Simulation summary

Task: estimate the DD-RSH-CAM result for the point defect Mn_Al in Al₇BN₈ (Cm) (ordered alloy, Wyckoff position 4b, coordinated by 4 N at an average distance of 1.90 Å) (remark: a charge may not be stable; the carriers may be the host's own; this method missed its lab check).
Answer: lowest stable charge -2 e

Q: What does rev-vdW-DF2//r2SCAN+rVV10 give for the reaction H(g) → H(surface) on initially bare cubic TaN(100), after adsorbing 20.8 H per nm² (0.77 nm² cell) (remark: not checked against measurements; a rebuilt layer, which a real surface needn't reach; r2SCAN+rVV10's magnetism here may be an artefact; the slab may be too thin; the starting surface has a lower form)?
A: The mean reaction energy (from zero up to this coverage) is -2.80 eV.